Simulation summary

[PBE] Ag₆Al₅InO₁₂ (space group No. 162) (remark: doubtful: it includes the strain energy of another functional's geometry): energy of mixing from AgInO2 and AgAlO2 in the P63/mmc structure = 30.20 meV/atom